Calculated properties

[TM] β-LaS₃Yb: near-Fermi-level density of states (DOS, window half-width ≈ 0.4 eV) = 0.005 states/eV per atom
[DFT-PBEsol] HfPd₃Te₁₀V (space group No. 1): near-Fermi-level density of states (DOS, window half-width ≈ 0.4 eV) = 0.500 states/eV per atom, degree of spin polarisation around E_F = 15.38 %, maximum site-projected spin moment = 0.870 μB
[DFT-PBEsol] C₂SiTa (space group No. 8), Ga-on-Si substitution (site 1 of 2), substituted fraction x = 1/12: near-Fermi-level density of states (DOS, window half-width ≈ 0.4 eV) = 0.303 states/eV per atom
[DFT-r2SCAN] FeHf₂In (space group No. 123), Co-on-Fe substitution, 25% Co doping: near-Fermi-level density of states (DOS, window half-width ≈ 0.4 eV) = 0.683 states/eV per atom, degree of spin polarisation around E_F = 11.49 %, maximum site-projected spin moment = 1.313 μB